Calculated properties

With r²SCAN+rVV10, we obtain for F-bearing a-SiO2 + 0.7 HF(ads)/nm² in a rearranged geometry (1.45 nm² surface cell) (remark: a rebuilt layer, which a real surface needn't reach; from a provisional projection; one patch of a glass that a learned potential made) a mean F-Si ICOHP for added F bonded to 1 Si of -9.19 eV and a mean F-Si bond order (ICOBI) for added F bonded to 1 Si of 0.69.
With r²SCAN+rVV10, we obtain for a rearranged form of amorphous Si3N4 with F and NH, after replacing 0.9 N per nm² by 3 F each (1.16 nm² cell) (remark: from a provisional projection; one patch of a glass that a learned potential made) a mean F-Si ICOHP for added F bonded to 1 Si of -8.67 eV and a mean F-Si bond order (ICOBI) for added F bonded to 1 Si of 0.64.
With r²SCAN+rVV10, we obtain for H-terminated Si(111) (one H per top Si atom) with 3.5 HF per nm² adsorbed (1.15 nm² surface cell) (remark: a rebuilt layer, which a real surface needn't reach; from a provisional projection) a mean F-Si ICOHP for added F bonded to 1 Si of -8.49 eV and a mean F-Si bond order (ICOBI) for added F bonded to 1 Si of 0.68.